HSE06 predicts that the neutral point defect Va_Rb (8-fold site) in AlF6Rb3 in I4/m, #87 (supercell size: 30 atoms, reference: pure elements) (remark: doubtful: it includes the strain energy of another functional's geometry) has an energy of formation of 7.44 eV.

PBEsol predicts that a film with its surfaces parallel to the (010) planes of In2Sc3Se6 (approximately 12 Å thick, indexed in the unit cell of the ordered structure) has a work function φ of 4.98 eV.